First-principles data

At the PBE0+D3(BJ) level, the (110) surface of Sc3In2N5 (C2/m) (9.1 Å film) shows a computed smallest direct gap of 2.312 eV.